r2SCAN+rVV10 run on amorphous Ge₀.₃₆Se₀.₁₄S₀.₅ (remark: a learned potential made the glass; its conductivities tend to be high) finished: amorphous limit of thermal conductivity (Cahill–Pohl) at room temperature = 0.36 W/m-K, high-temperature amorphous limit of thermal conductivity (Cahill–Pohl) = 0.37 W/m-K, longitudinal sound velocity = 2.82 km/s, transverse speed of sound = 1.62 km/s
r2SCAN+rVV10 run on amorphous Si92Sr8 oxide (remark: a learned potential made the glass) finished: mass density (ρ) = 2.41 g cm⁻³